At the PBEsol+SOC level, the (001) surface of TmAgSe₂ in P2₁2₁2₁ (6.8 Å thick layer) shows a DOS within ~0.2 eV of E_F of 2.339 states/eV per atom, a maximum site-projected spin moment of 1.328 Bohr magnetons and a maximum absolute site-resolved orbital moment m_orb of 2.289 Bohr magnetons.

At the r2SCAN level, the (010) surface of TaNbNi₂Al₄ in Cm (5.6 Å thick layer) shows a DOS within ~0.2 eV of E_F of 0.735 states/eV per atom.

At the r2SCAN+SOC level, the (111) surface of RhIn2 in Fm-3m (14.5 Å film) (remark: doubtful) shows a DOS within ~0.2 eV of E_F of 0.574 states/eV per atom.

At the HSEsol level, the (010) surface of Sc₆GeSe₂S₃ in C2/m (5.6 Å thick layer) shows a DOS within ~0.2 eV of E_F of 0.304 states/eV per atom.

According to LDA, the (100) surface of YNi₂Al₂ in I4/mmm (3.9 Å thick layer) has a DOS within ~0.2 eV of E_F of 1.100 states/eV per atom.

At the r2SCAN+SOC level, the (101) surface of TaRu₂ in I4₁/amd (7.6 Å thick layer) shows a DOS within ~0.2 eV of E_F of 1.004 states/eV per atom.

At the MS-B86bl level, the (001) surface of FeCo₃Ge in Cmcm (5.9 Å thick layer) shows a DOS within ~0.2 eV of E_F of 0.561 states/eV per atom, a spin polarization near E_F of -29.62 % and a maximum site-projected spin moment of 3.043 Bohr magnetons.

According to WC, the (110) surface of SrCaAuAg in F-43m (5.2 Å thick layer) (remark: doubtful) has a DOS within ~0.2 eV of E_F of 0.704 states/eV per atom.

According to r2SCAN, the (010) surface of BaRu2Ge2 in Fddd (10.5 Å film) has a DOS within ~0.2 eV of E_F of 0.593 states/eV per atom.

According to HSE06, the (10-10) surface of Ba₂Au₆Ge₃ in P-62m (20.5 Å thick layer) has a DOS within ~0.2 eV of E_F of 0.342 states/eV per atom.

At the optB86b-vdW level, the (100) surface of Ti₂RhSi₂ in P4/mbm (6.1 Å thick layer) shows a DOS within ~0.2 eV of E_F of 0.839 states/eV per atom.

At the HSE06 level, the (110) surface of Ca5PdAg4 in P4/mmm (7.6 Å film) shows a DOS within ~0.2 eV of E_F of 0.447 states/eV per atom.

According to TM, the (010) surface of Zr₂Ti₃Si₄ in P2₁/c (10.2 Å thick layer) has a DOS within ~0.2 eV of E_F of 0.777 states/eV per atom.

According to r2SCAN, the (10-11) surface of hexagonal HfB₂ (10.6 Å thick layer) has a DOS within ~0.2 eV of E_F of 0.234 states/eV per atom.

At the HSE12s level, the (100) surface of Ta3Mo in P4/nmm (9.7 Å film) shows a DOS within ~0.2 eV of E_F of 0.909 states/eV per atom.

At the BLYP level, Mg₃RhCu₂In₃ in P-62m (remark: doubtful) shows a DOS within ~0.2 eV of E_F of 0.362 states/eV per atom.

According to r2SCAN, the (311) surface of Pt in Fm-3m (7.1 Å film) has a DOS within ~0.2 eV of E_F of 1.536 states/eV per atom.

At the HSE06 level, the (100) surface of Ni2InSn2 in Pmmn (6.6 Å film) shows a DOS within ~0.2 eV of E_F of 0.350 states/eV per atom.

According to PBEsol, the (001) surface of Np in Pnma (3.5 Å film) has a DOS within ~0.2 eV of E_F of 4.179 states/eV per atom.

At the HSEsol level, the (10-10) surface of Fe₆SiGe₂ in P-62m (22.3 Å thick layer) shows a DOS within ~0.2 eV of E_F of 0.342 states/eV per atom, a spin polarization near E_F of -26.77 % and a maximum site-projected spin moment of 3.022 Bohr magnetons.

At the r2SCAN level, ZrTi3Ge2 in I4mm shows a DOS within ~0.2 eV of E_F of 0.950 states/eV per atom.

According to r2SCAN+rVV10, the (010) surface of TiIrGe in Pnma (5.9 Å thick layer) has a DOS within ~0.2 eV of E_F of 0.623 states/eV per atom.

According to HSE06, the (010) surface of TiAl₅ in C2/m (8.5 Å thick layer) has a DOS within ~0.2 eV of E_F of 0.361 states/eV per atom.

According to PBEsol, the (0001) surface of Ti₄Co₃ in P6₃/m (6.3 Å thick layer) has a DOS within ~0.2 eV of E_F of 1.263 states/eV per atom.